Cd5 Se4 Te1 [No. 160] | r2SCAN+rVV10 | mass density 5.65 g/cm³ | energy relative to the most stable decomposition products 12 meV atom⁻¹ | E_coh 2.67 eV atom⁻¹
Hf-Au compound HfAu3 [No. 59], (100) surface | r2SCAN | specific surface energy 1.39 J m-2
WC-type ZrTe | r2SCAN+rVV10 (remark: with most of the surface rearranged) | elongation ratio of the Wulff shape 1.33 | particle flatness (Wulff model) 1 | area fraction of the dominant facet family in the Wulff shape 65 % | weighted surface energy of the Wulff shape 1.26 J m-2 | formation energy ΔEf for a 5 nm crystallite -0.839 eV atom⁻¹ | sphericity Ψ of the equilibrium particle shape 0.96
titanium tantalum antimonide (TiTaSb) [No. 139] | r2SCAN | cell volume per atom 19.4 Å³ per atom
(010)-oriented Ni1 O4 Te1 surface [No. 14] | r2SCAN | specific surface energy 1.14 J m-2
B2 S4 Sr1 [No. 148] | r2SCAN | mass density 2.49 g/cm³ | energy relative to the most stable decomposition products 9 meV atom⁻¹ | E_coh 4.78 eV atom⁻¹
NdMn2 [Ama2] | r2SCAN (remark: 4f moments left out) | maximum atomic magnetic moment μ_max 4.05 μB | magnetization 0.01 T | magnitude of the spin polarization at the Fermi level 40 %
O4 Sb1 Sc1 [No. 13] | the study of doping limits (r2SCAN, against HSE06's band edges) | VBM-referenced Fermi energy at the hole-doping limit 1.99 eV | E_CBM − E_pin for n-type doping 0.87 eV
InBr [Cmcm], (110) surface | r2SCAN+rVV10 | specific surface energy 0.26 J m-2
hafnium titanium nitride (Hf12TiN7) [No. 148] | r2SCAN | cell volume per atom 14.8 Å³ per atom
Na3Ir4Ge4 [I-43m], (321) surface | r2SCAN | specific surface energy 1.20 J m-2
BaGa2SiS6 [P1], neutral S vacancy, S-rich | r2SCAN | formation energy 2.08 eV
PdBi [P63/mmc], (11-20) surface, slab: large | r2SCAN | energy of hydrogen adsorption with the regularized-restored SCAN (r²SCAN) functional -0.09 eV | energy of sulfur adsorption with the regularized-restored SCAN (r²SCAN) functional -0.38 eV | difference in adsorption energies (H minus S) at the r²SCAN level 0.29 eV
Er-Pd-Hg compound Er4PdHg [No. 216] | r2SCAN+rVV10 | mass density 10.93 g/cm³ | energy relative to the most stable decomposition products 4 meV atom⁻¹ | total DOS at the Fermi energy 0.73 per eV per atom
zirconium iron germanide (ZrFe3Ge2) [No. 191] | r2SCAN | formation energy -0.26 eV atom⁻¹
cubic NiP2 [Pa-3], interstitial O | r2SCAN | single-atom oxygen binding energy in the host 0.08 eV | relaxation volume of one O interstitial 12.3 Å3 | M_tot(host cell + one O atom) − M_tot(host cell) 0.00 μB
Hf-Ni-Pd compound Hf2Ni2Pd [No. 139] | r2SCAN | elastic shear modulus 56 GPa | E-modulus 152 GPa
Y-Rh-Ag compound Y31RhAg32 [No. 229] | LDA | mass density 7.49 g/cm³ | energy relative to the most stable decomposition products 25 meV atom⁻¹ | total DOS at the Fermi energy 0.65 per eV per atom
CrP [Pnma] | r2SCAN | computed energy band gap 0.00 eV
chalcopyrite LiGaTe2 [I-42d], (102) surface | r2SCAN+rVV10 | specific surface energy 0.46 J m-2
Mg27 Se26 Te1 [No. 225] | r2SCANh | cell volume per atom 20.6 Å³ per atom
lead bismuth telluride (Pb2Bi2Te5) [No. 164] | the study of doping limits (r2SCAN+rVV10, against HSE06's band edges) | E_CBM − E_pin for n-type doping 0.32 eV | VBM-referenced Fermi energy at the hole-doping limit 0.20 eV
vanadium germanide (VGe) [No. 198], (201) surface | r2SCAN | E_vac − EF 4.44 eV
(001)-oriented As4 La5 Te1 surface [No. 71] | r2SCAN+rVV10 | specific surface energy 0.92 J m-2